aqueous cleavage of the Si-O bond of SiH2(OSiH3)-OSiH3 (a cluster model of hydrogen silsesquioxane) by water (helped by H3PO4), 3 additional explicit water molecules, 1 M etchant, associative mechanism | ωB97M-V/C-PCM//B3LYP-D4 (remark: this method missed its lab check; the change with temperature is unreliable) | log10(k_Eyring/s⁻¹) per bond at 80 °C with 1 mol/L etchant -1.8 | log10(k_Eyring/s⁻¹) per bond at 160 °C with 1 mol/L etchant -1.0
aqueous cleavage of the Si-H bond of Si(BH3⁻)(SiH3)(OH)-H (a cluster model of silicon with boron) by HF, 3 additional explicit water molecules, 1 M etchant, associative mechanism | LC-ωPBE-D3(BJ)/SMD//B3LYP-D4 (remark: this method missed its lab check; the change with temperature is unreliable) | log10(k_Eyring/s⁻¹) per bond at 80 °C with 1 mol/L etchant -5.0
aqueous Ge–Si oxidation reaction between H2O2 and the GeH2(SiH3)–SiH3 molecular cluster model of SiGe, 1 M etchant, +3 explicit H2O, multi-step oxidation | LC-ωPBE-D3(BJ)/SMD//B3LYP-D4 (remark: this method missed its lab check; the change with temperature is unreliable; ωB97M-V's barriers for Ge and SiGe are far above those from measured etch rates) | log10(k_Eyring/s⁻¹) per bond at 80 °C with 1 mol/L etchant -10.8
Si-O bond-breaking step in wet etching of SiO2 (modeled by the Si(OH)F2-OSiH3 cluster) by liquid water, microsolvated by 3 additional waters, in pure water, associative channel | PBE0-D3(BJ)/SMD//B3LYP-D4 (remark: this method missed its lab check; the change with temperature is unreliable) | base-10 logarithm of the per-bond Eyring rate (s⁻¹) in neat water at 80 °C 5.0 | base-10 logarithm of the per-bond Eyring rate (s⁻¹) in neat water at 160 °C 4.9
aqueous oxidation of the Si-H bond of Si(OSiH3)2(SiH3)-H (a cluster model of silicon's native oxide) by H2O2, 1 M etchant, +3 explicit H2O, multi-step oxidation | PBE0-D3(BJ)/SMD//B3LYP-D4 (remark: this method missed its lab check; the change with temperature is unreliable) | log10(k_Eyring/s⁻¹) per bond at 80 °C with 1 mol/L etchant -2.7
H2SO4-mediated Si–N bond cleavage in the Si(NHSiH3)3-NH2 cluster model of SiN_x in water, extra explicit H2O: 3, etchant: 1 mol/L, preassociated, mechanism: associative | r2SCAN-D4/SMD//B3LYP-D4 (remark: this method missed its lab check; the change with temperature is unreliable; ωB97M-V's Si-N barriers are far below those from measured etch rates) | log10 of the pseudo-first-order Eyring rate constant per bond in s⁻¹ at 80 °C and 1 mol/L preassociated etchant 9.0 | log10 of the pseudo-first-order Eyring rate constant per bond in s⁻¹ at 160 °C and 1 mol/L preassociated etchant 9.3
cleavage of the Ge–H bond in the Ge(SiH3)(OH)2–H cluster model of SiGe by OH⁻ in aqueous solution, 3 additional explicit water molecules, 1 M etchant, associative mechanism | ωB97M-V/C-PCM//B3LYP-D4 (remark: this method missed its lab check; the change with temperature is unreliable; ωB97M-V's barriers for Ge and SiGe are far above those from measured etch rates) | log10(k_Eyring/s⁻¹) per bond at 80 °C with 1 mol/L etchant -0.3
the aqueous cleavage of the Si-N bond of SiH(OH)2-NHSiH3 (a cluster model of silicon nitride) by F⁻, 3 further explicit waters, etchant at 1 mol/L, associative path | PBE0-D3(BJ)/SMD//B3LYP-D4 (remark: this method missed its lab check; the change with temperature is unreliable; ωB97M-V's Si-N barriers are far below those from measured etch rates) | log10(k_Eyring/s⁻¹) per bond at 80 °C with 1 mol/L etchant 2.4